Q: What does transition-state theory on rev-vdW-DF2//r2SCAN+rVV10 (no better than guessing on published processes) give for the initial uptake of pentakis(dimethylamido)tantalum after the inhibitor aniline (100 Pa; a full layer wherever it stays) on bare W(110) versus methylated amorphous SiO2 (a model of SiOCH), with 2.8 Si-CH3 and 1.4 OH per nm² (precursor at 10 Pa) (remark: this method missed its lab check on sticking probabilities; first steps on ideal surfaces, not a film's selectivity; one patch of a glass that a learned potential made; the slab may have a lower form; this approach missed its lab check on selectivity; uptake on SiOCH is rough; uptake on W(110) is rough)?
A: The log10 of the uptake rate on W(110) over that on SiOCH (150 °C) is -7.8, the log10 of the uptake rate on W(110) over that on SiOCH (250 °C) is -8.2 and the log10 of the uptake rate on W(110) over that on SiOCH (350 °C) is -8.4.